DFT results

interstitial C in a stack of monoclinic HfO2(010) between TiN(001) electrodes with 3.7 more O per nm², in the electrode's outer plane at interface 1, 9.4×10¹³ per cm² by GGA-PBEsol (remark: one site in one model; another form of the defect shifts it differently; only its sign was checked against measurements) → change in electron barrier height, ΔΦ<sub>B</sub>,n (positive = higher EWF) 0.03 eV